Calculated properties

* Pt₆Rh₂Ru (#12): HSE density of states within about 0.2 eV of the Fermi level 1.013 states/eV per atom
* NNbZr (#129): optB86b-vdW density of states within about 0.2 eV of the Fermi level 0.479 states/eV per atom
* ScZn₄Zr₅ (#123), (110) slab, 9.2 Å slab: r²SCAN density of states within about 0.2 eV of the Fermi level 0.951 states/eV per atom
* HfNbS₈Sn₂ (#6), two-dimensional crystal, 1 layer thick: rVV10 density of states within about 0.2 eV of the Fermi level 0.343 states/eV per atom